With r2SCAN+rVV10 shifted to the HSE06 gap, we obtain for Rb3CsCl4 (space group No. 65) an E_onset (direct absorption, α = 1/μm) of 6.30 eV, a calculated onset energy in excess of the band gap E_g of 0.04 eV, an E_onset (direct absorption, α = 10/μm) of 7.08 eV, a direct optical absorption coefficient α at λ = 589 nm of 0.00 per μm and an ideal PCE at 0.5 μm absorber thickness (direct transitions only) of 0.0 %. With r2SCAN shifted to the HSE06 gap, we obtain for magnetoplumbite-type strontium hexagallate an E_onset (direct absorption, α = 1/μm) of 4.52 eV, a calculated onset energy in excess of the band gap E_g of 0.53 eV, an E_onset (direct absorption, α = 10/μm) of 5.55 eV, a direct optical absorption coefficient α at λ = 589 nm of 0.00 per μm and an ideal PCE at 0.5 μm absorber thickness (direct transitions only) of 0.0 %. Calculations on Nb4Sr5O15 (space group No. 164) with r2SCAN shifted to the HSE06 gap yield an E_onset (direct absorption, α = 1/μm) of 4.66 eV, a calculated onset energy in excess of the band gap E_g of 0.60 eV, an E_onset (direct absorption, α = 10/μm) of 4.88 eV, a direct optical absorption coefficient α at λ = 589 nm of 0.00 per μm and an ideal PCE at 0.5 μm absorber thickness (direct transitions only) of 0.0 %. With r2SCAN+U shifted to the HSE06 gap, we obtain for CoZnCs2O4 (space group No. 70) an E_onset (direct absorption, α = 1/μm) of 3.06 eV, a calculated onset energy in excess of the band gap E_g of 0.07 eV, an E_onset (direct absorption, α = 10/μm) of 3.39 eV, a direct optical absorption coefficient α at λ = 589 nm of 0.00 per μm and an ideal PCE at 0.5 μm absorber thickness (direct transitions only) of 3.6 %. Calculations on ZrNaCs2OF5 (space group No. 107) with r2SCAN shifted to the HSE06 gap yield an E_onset (direct absorption, α = 1/μm) of 6.74 eV, a calculated onset energy in excess of the band gap E_g of 0.02 eV, an E_onset (direct absorption, α = 10/μm) of 7.60 eV, a direct optical absorption coefficient α at λ = 589 nm of 0.00 per μm and an ideal PCE at 0.5 μm absorber thickness (direct transitions only) of 0.0 %. Calculations on Cu3AgF7 (space group No. 2) with r2SCAN shifted to the HSE06 gap yield an E_onset (direct absorption, α = 1/μm) of 3.47 eV, a calculated onset energy in excess of the band gap E_g of 0.08 eV, an E_onset (direct absorption, α = 10/μm) of 3.54 eV, a direct optical absorption coefficient α at λ = 589 nm of 0.00 per μm and an ideal PCE at 0.5 μm absorber thickness (direct transitions only) of 1.4 %. Calculations on C28H28Br2N2O12 (space group No. 2) with r2SCAN+rVV10 shifted to the HSE06 gap yield an E_onset (direct absorption, α = 1/μm) of 3.16 eV, a calculated onset energy in excess of the band gap E_g of 0.08 eV, an E_onset (direct absorption, α = 10/μm) of 3.16 eV, a direct optical absorption coefficient α at λ = 589 nm of 0.00 per μm and an ideal PCE at 0.5 μm absorber thickness (direct transitions only) of 2.9 %. Calculations on AlEuF5 (space group No. 71) with r2SCAN shifted to the HSE06 gap yield an E_onset (direct absorption, α = 1/μm) of 4.27 eV, a calculated onset energy in excess of the band gap E_g of 1.07 eV, an E_onset (direct absorption, α = 10/μm) of 4.51 eV, a direct optical absorption coefficient α at λ = 589 nm of 0.00 per μm and an ideal PCE at 0.5 μm absorber thickness (direct transitions only) of 0.1 %.